Calculations on B migration by the interstitial mechanism in Hf (P63/mmc) (in the fastest direction, within the (001) plane) with r2SCAN+rVV10 + harmonic transition-state theory on rescaled r2SCAN geometries and vibrations (remark: the same calculation in r2SCAN missed its lab check on diffusivities) yield a log₁₀ D (D in m²/s) at 100 °C of -34.5, a log₁₀ D (D in m²/s) at 400 °C of -21.6, a log₁₀ D (D in m²/s) at 800 °C of -15.6, a diffusion activation energy Q (from the slope of the Arrhenius plot at 400 °C) of 2.14 eV and a base-10 logarithm of the Arrhenius prefactor for diffusion in m²/s at 400 °C of -5.6. With r2SCAN+rVV10 + harmonic transition-state theory on rescaled r2SCAN geometries and vibrations, we obtain for S migration by the interstitial mechanism in TiC (Fm-3m) (at rest S takes a site of C and pushes that atom out) (remark: not checked against measurements; the lowest interstitial has a host atom off its site, which may take a high barrier to reach; in the undisturbed crystal it would dissolve less, bind to vacancies much more strongly and perhaps move faster; a lower path may have been missed; most of the impurity would be trapped at vacancies, so a measured diffusivity would be lower; reaching this path from the most stable site may cost more) a log₁₀ D (D in m²/s) at 100 °C of -83.7, a log₁₀ D (D in m²/s) at 400 °C of -49.7, a log₁₀ D (D in m²/s) at 800 °C of -34.0, a diffusion activation energy Q (from the slope of the Arrhenius plot at 400 °C) of 5.64 eV and a base-10 logarithm of the Arrhenius prefactor for diffusion in m²/s at 400 °C of -7.4. Calculations on S migration by the interstitial mechanism in Ti2N (P42/mnm) (at rest S takes a site of N and pushes that atom out, in the fastest direction, along [001]) with RPBE + harmonic transition-state theory on rescaled r2SCAN geometries and vibrations (remark: not checked against measurements; the lowest interstitial has a host atom off its site, which may take a high barrier to reach; in the undisturbed crystal it would dissolve less, bind to vacancies more strongly and perhaps move faster; one saddle of the network is mostly a move of host atoms, with an assumed prefactor; reaching this path from the most stable site may cost more) yield a log₁₀ D (D in m²/s) at 100 °C of -15.9, a log₁₀ D (D in m²/s) at 400 °C of -12.0, a log₁₀ D (D in m²/s) at 800 °C of -10.2, a diffusion activation energy Q (from the slope of the Arrhenius plot at 400 °C) of 0.65 eV and a base-10 logarithm of the Arrhenius prefactor for diffusion in m²/s at 400 °C of -7.2. With RPBE + harmonic transition-state theory on rescaled r2SCAN geometries and vibrations, we obtain for a single F atom inserted into amorphous Ti35Si22N43 (averaged over cells, tunneling neglected) (remark: not checked against measurements; the glass itself settled at a site, which makes this unsure; a site's energy may be too low, if the glass itself settled; a most stable site has a host atom moved to another place, and a lower one may have been missed; for H in metallic glasses such barriers are mostly above the measured ones; a learned potential made the glass; may be off by several orders of magnitude) a log₁₀(D/m² s⁻¹) at 25 °C of -47.5. Calculations on a single C atom inserted into amorphous MoN (averaged over cells, tunneling neglected) with r2SCAN + harmonic transition-state theory (remark: not checked against measurements; a most stable site has a host atom moved to another place, and a lower one may have been missed; the glass itself settled at a saddle, which makes this unsure; leaves out a cell with no converged saddle; for H in metallic glasses such barriers are mostly above the measured ones; a learned potential made the glass; may be off by several orders of magnitude) yield a log₁₀(D/m² s⁻¹) at 25 °C of -60.0, a log₁₀(D/m² s⁻¹) at 100 °C of -49.3 and a log₁₀(D/m² s⁻¹) at 400 °C of -30.2. Calculations on I(i) diffusion in iridium oxide (P42/mnm) (fastest direction: [001]) with r2SCAN + harmonic transition-state theory (remark: not checked against measurements; the small cell strains the interstitial, raising its energy; in at least one functional the barrier is too small to resolve; most of the impurity would be trapped at vacancies, so a measured diffusivity would be lower; reaching this path from the most stable site may cost more) yield a log₁₀ D (D in m²/s) at 100 °C of -10.8, a log₁₀ D (D in m²/s) at 400 °C of -9.1, a log₁₀ D (D in m²/s) at 800 °C of -8.3, a diffusion activation energy Q (from the slope of the Arrhenius plot at 400 °C) of 0.28 eV and a base-10 logarithm of the Arrhenius prefactor for diffusion in m²/s at 400 °C of -7.0. With PBEsol + harmonic transition-state theory on rescaled r2SCAN geometries and vibrations, we obtain for a single B atom inserted into amorphous Ta36Si14N50 (averaged over cells, tunneling neglected) (remark: not checked against measurements; the glass itself settled at a site, which makes this unsure; the glass itself settled at a saddle, which makes this unsure; a most stable site has a host atom moved to another place, and a lower one may have been missed; for H in metallic glasses such barriers are mostly above the measured ones; a learned potential made the glass; may be off by several orders of magnitude) a log₁₀(D/m² s⁻¹) at 25 °C of -48.7, a log₁₀(D/m² s⁻¹) at 100 °C of -40.3 and a log₁₀(D/m² s⁻¹) at 400 °C of -25.3. With r2SCAN+rVV10 + harmonic transition-state theory on rescaled r2SCAN geometries and vibrations, we obtain for O(i) diffusion in niobium disilicide (P6222) (easiest diffusion direction, lying in (001)) (remark: not checked against measurements; reaching this path from the most stable site may cost more) a log₁₀ D (D in m²/s) at 100 °C of -14.4, a log₁₀ D (D in m²/s) at 400 °C of -11.1, a log₁₀ D (D in m²/s) at 800 °C of -9.5, a diffusion activation energy Q (from the slope of the Arrhenius plot at 400 °C) of 0.56 eV and a base-10 logarithm of the Arrhenius prefactor for diffusion in m²/s at 400 °C of -6.9. With RPBE + harmonic transition-state theory on rescaled r2SCAN geometries and vibrations, we obtain for C(i) diffusion in nickel monosilicide (Pnma) (fastest direction: [100]) (remark: not checked against measurements; one hop wasn't confirmed by a DFT saddle, so a barrier may be higher; reaching this path from the most stable site may cost more) a log₁₀ D (D in m²/s) at 100 °C of -17.7, a log₁₀ D (D in m²/s) at 400 °C of -12.6, a log₁₀ D (D in m²/s) at 800 °C of -10.3, a diffusion activation energy Q (from the slope of the Arrhenius plot at 400 °C) of 0.83 eV and a base-10 logarithm of the Arrhenius prefactor for diffusion in m²/s at 400 °C of -6.4. With RPBE + harmonic transition-state theory on rescaled r2SCAN geometries and vibrations, we obtain for P(i) diffusion in titanium trialuminide (I4/mmm) (migration through the Al site with P kicking out its occupant, direction of minimum diffusivity, (001) in-plane) (remark: not checked against measurements; most of the impurity would be trapped at vacancies, so a measured diffusivity would be lower) a log₁₀ D (D in m²/s) at 100 °C of -22.1, a log₁₀ D (D in m²/s) at 400 °C of -14.9, a log₁₀ D (D in m²/s) at 800 °C of -11.5, a diffusion activation energy Q (from the slope of the Arrhenius plot at 400 °C) of 1.21 eV and a base-10 logarithm of the Arrhenius prefactor for diffusion in m²/s at 400 °C of -5.8. With RPBE + harmonic transition-state theory on rescaled r2SCAN geometries and vibrations, we obtain for a single F atom inserted into amorphous Ta2N (averaged over cells, tunneling neglected) (remark: not checked against measurements; a cell of the glass isn't fully settled; the settled glass's own saddles weren't calculated, which makes the barrier unsure; a most stable site has a host atom moved to another place, and a lower one may have been missed; a site's energy may be too low, if the glass itself settled; for H in metallic glasses such barriers are mostly above the measured ones; a learned potential made the glass; may be off by several orders of magnitude) a log₁₀(D/m² s⁻¹) at 25 °C of -54.4, a log₁₀(D/m² s⁻¹) at 100 °C of -44.9 and a log₁₀(D/m² s⁻¹) at 400 °C of -27.9. Calculations on S(i) diffusion in titanium disilicide (Fddd) (energy minimum: S on Si site + displaced Si, axes: a ≤ b ≤ c, direction: [100], slowest) with r2SCAN + harmonic transition-state theory (remark: not checked against measurements; the lowest interstitial has a host atom off its site, which may take a high barrier to reach; most of the impurity would be trapped at vacancies, so a measured diffusivity would be lower) yield a log₁₀ D (D in m²/s) at 800 °C of -13.2 and a base-10 logarithm of the Arrhenius prefactor for diffusion in m²/s at 400 °C of -7.4. With PBEsol + harmonic transition-state theory on rescaled r2SCAN geometries and vibrations, we obtain for Cl migration by the interstitial mechanism in Ni2Si (Pnma) (in the fastest direction, along [010]) (remark: not checked against measurements; the small cell strains the interstitial, raising its energy; the small cell strains the saddle, raising its energy; an unconverged hop may be higher; most of the impurity would be trapped at vacancies, so a measured diffusivity would be lower) a log₁₀ D (D in m²/s) at 100 °C of -14.6, a log₁₀ D (D in m²/s) at 400 °C of -11.0, a log₁₀ D (D in m²/s) at 800 °C of -9.3, a diffusion activation energy Q (from the slope of the Arrhenius plot at 400 °C) of 0.60 eV and a base-10 logarithm of the Arrhenius prefactor for diffusion in m²/s at 400 °C of -6.4. Calculations on Cl(i) diffusion in iridium monosilicide (Pnma) (fastest direction: [010]) with r2SCAN+rVV10 + harmonic transition-state theory on rescaled r2SCAN geometries and vibrations (remark: not checked against measurements; the small cell strains the interstitial, raising its energy; the small cell strains the saddle, raising its energy; most of the impurity would be trapped at vacancies, so a measured diffusivity would be lower) yield a log₁₀ D (D in m²/s) at 100 °C of -21.0, a log₁₀ D (D in m²/s) at 400 °C of -14.8, a log₁₀ D (D in m²/s) at 800 °C of -11.9, a diffusion activation energy Q (from the slope of the Arrhenius plot at 400 °C) of 1.03 eV and a base-10 logarithm of the Arrhenius prefactor for diffusion in m²/s at 400 °C of -7.1. With RPBE + harmonic transition-state theory on rescaled r2SCAN geometries and vibrations, we obtain for B(i) diffusion in vanadium carbide (Fm-3m) (remark: not checked against measurements; run without spin, though r2SCAN would give the crystal moments; most of the impurity would be trapped at vacancies, so a measured diffusivity would be lower) a log₁₀ D (D in m²/s) at 100 °C of -36.2, a log₁₀ D (D in m²/s) at 400 °C of -22.9, a log₁₀ D (D in m²/s) at 800 °C of -16.7, a diffusion activation energy Q (from the slope of the Arrhenius plot at 400 °C) of 2.21 eV and a base-10 logarithm of the Arrhenius prefactor for diffusion in m²/s at 400 °C of -6.4. With r2SCAN + harmonic transition-state theory, we obtain for He(i) diffusion in tantalum nitride (P-62m) (fastest direction: [001]) (remark: not checked against measurements; most of the impurity would be trapped at vacancies, so a measured diffusivity would be lower) a log₁₀ D (D in m²/s) at 100 °C of -9.2, a log₁₀ D (D in m²/s) at 400 °C of -8.1, a log₁₀ D (D in m²/s) at 800 °C of -7.6, a diffusion activation energy Q (from the slope of the Arrhenius plot at 400 °C) of 0.17 eV and a base-10 logarithm of the Arrhenius prefactor for diffusion in m²/s at 400 °C of -6.8.